Simulation summary

We ran hybrid DFT (HSE06) on TaIrZn2(110) (F-43m) (8.7 Å slab) and found that its theoretical band gap is 0.00 eV.